{"formula": "hydrogen-terminated silicon (100)-(2×1) with one hydrogen atom at each end of every dimer", "case": "gain peak (mostly the rock of CH3 bonded to O) in the infrared difference spectrum (after less before, reacting groups only, field normal to the surface, 20 cm-1 line width) of the step Si-H* + SiPh(OMe)3 → Si-SiPh(OMe)2* + MeOH, simulation cell of 1.2 nm²", "xc": "r2SCAN+rVV10", "remark": "not checked against measurements; the product may have lower forms", "infrared intensity gained (per cell, as that of one line of the same height) [km/mol]": 1.3}
{"formula": "Ru(0001) with 0.25 ML of O in hcp hollows, (2×2)", "case": "gain peak (mostly the C-H stretch of CH3 bonded to N; the 2nd highest in wavenumber of 3 such) in the infrared difference spectrum (after less before, reacting groups only, field normal to the surface, 20 cm-1 line width) of the step Ti(NMe2)4 → Ti(NMe2)3* + NMe2*, simulation cell of 1.0 nm²", "xc": "r2SCAN+rVV10", "remark": "not checked against measurements; the product may have lower forms", "infrared intensity gained (per cell, as that of one line of the same height) [km/mol]": 2.2}
{"formula": "NH₂/NH-terminated β-Si₃N₄(0001) (6.0 NH₂ nm⁻², 6.0 NH nm⁻²)", "case": "gain peak (mostly the N-H stretch of weakly hydrogen-bonded NH bonded to two Si) in the infrared difference spectrum (after less before, reacting groups only, field normal to the surface, 20 cm-1 line width) of the step N-H* + MoCl5 → N-MoCl4* + HCl, simulation cell of 1.5 nm²", "xc": "r2SCAN+rVV10", "remark": "not checked against measurements; other bonds also changed, which the equation doesn't show; the product may have lower forms", "infrared intensity gained (per cell, as that of one line of the same height) [km/mol]": 37}
{"formula": "(0001)-oriented SiC (4H polytype) with one OH bonded to each uppermost silicon atom", "case": "gain peak (mostly the O-H stretch of weakly hydrogen-bonded OH bonded to Hf and Si) in the infrared difference spectrum (after less before, reacting groups only, field normal to the surface, 20 cm-1 line width) of the step O-H* + HfCl4 → O-HfCl3* + HCl, simulation cell of 1.0 nm²", "xc": "r2SCAN+rVV10", "remark": "not checked against measurements; an idealized termination; the product may have lower forms", "infrared intensity gained (per cell, as that of one line of the same height) [km/mol]": 2.1}
{"formula": "amorphous InGaZnO₄ with 6.9 OH/nm²", "case": "gain peak (mostly the O-H stretch of OH bonded to two Zn) in the infrared difference spectrum (after less before, reacting groups only, field normal to the surface, 20 cm-1 line width) of the step O-H* + O-SiH3* → (O)2SiH2* + H2 (earlier: SiH3(NiPr2) binds at O-H and loses NiPr2 as HNiPr2), simulation cell of 1.2 nm²", "xc": "r2SCAN+rVV10", "remark": "not checked against measurements; one small patch, and a learned potential made the glass; the product may have lower forms", "infrared intensity gained (per cell, as that of one line of the same height) [km/mol]": 32}
{"formula": "bare (110)-oriented Mo", "case": "gain peak (mostly the umbrella of CH3 bonded to Al) in the infrared difference spectrum (after less before, reacting groups only, field normal to the surface, 20 cm-1 line width) of the step AlHMe2 → AlMe2* + H*, simulation cell of 1.1 nm²", "xc": "r2SCAN+rVV10", "remark": "not checked against measurements; the product may have lower forms", "infrared intensity gained (per cell, as that of one line of the same height) [km/mol]": 3.9}
{"formula": "α-cristobalite SiO₂(101) surface with 4.9 single silanol groups per nm²", "case": "gain peak (mostly the antisymmetric O-C stretch of CH bonded to two O) in the infrared difference spectrum (after less before, reacting groups only, field normal to the surface, 20 cm-1 line width) of the step O-HfCl3* + HCOOH → O-HfCl2(O2CH)* + HCl (earlier: HfCl4 binds at O-H and loses Cl as HCl), simulation cell of 1.6 nm²", "xc": "r2SCAN+rVV10", "remark": "not checked against measurements; the product may have lower forms", "infrared intensity gained (per cell, as that of one line of the same height) [km/mol]": 77}